First-principles data

With r2SCAN+rVV10, we obtain for Ca2PdBi2 (C2/m, No. 12) a formation energy of -0.81 eV per atom. With r2SCAN, we obtain for YAgAu (P4/mmm, No. 123) a formation energy of -0.63 eV per atom. Calculations on RbAg2Ca2F7 (C2/m) with r2SCAN yield a formation energy of -2.93 eV per atom. Calculations on RbCoPu2S4 (Cmcm, No. 63) with r2SCAN yield a formation energy of -1.71 eV per atom. With r2SCAN, we obtain for Y8CuAg2 (Cm, No. 8) a formation energy of -0.06 eV per atom. With r2SCAN+U, we obtain for Sr3Co2RhO9 (C2, No. 5) a formation energy of -1.93 eV per atom. Calculations on Ir4CuGa3 (I4/mmm) with r2SCAN yield a formation energy of -0.35 eV per atom. With r2SCAN, we obtain for Li2BeSiS4 (I-4, No. 82) a formation energy of -1.22 eV per atom. With r2SCAN, we obtain for Pt5InGe (P4/mmm, No. 123) a formation energy of -0.45 eV per atom. Calculations on Rb2OsO2F4 (C2/m, No. 12) with r2SCAN yield a formation energy of -2.24 eV per atom. Calculations on C2H4N8O2Zn (C2/c, No. 15) with r2SCAN+rVV10 yield a formation energy of -0.25 eV per atom. Calculations on Fe4Co3 (R3m, No. 160) with r2SCAN yield a formation energy of -0.14 eV per atom.